{"compound": "m-zirconium dioxide", "system": "Cr_i defect", "method": "r2SCAN with HSE06 band edges", "remark": "a lower state may be missing; an unsure finite-size correction", "ZPL (e⁻ capture at q = +3) [eV]": 2.83, "dFC (electron capture, initial charge state +3) [eV]": 1.35, "⟨ħω⟩ (e⁻ capture, initial q = +3) [meV]": 50, "lower bound on the HR factor for electron capture at charge +3": 27.3, "classical nonradiative multiphonon (NMP) barrier for electron capture in charge state +3 [eV]": 0.40, "emission FWHM at 300 K for electron capture in charge state +3 [eV]": 0.71}